DFT results

Ni4N (Pm-3m) by r2SCAN meta-GGA => unscreened plasma energy of free electrons 3.82 eV, lowest plasmon 12.38 eV, plasmonic quality −ε1/ε2 at 633 nm 0.25, sunlight absorbed by an opaque piece 44 %, daylight through a 10 nm film 44 %, mean interband ε2 from 800 to 2500 nm 34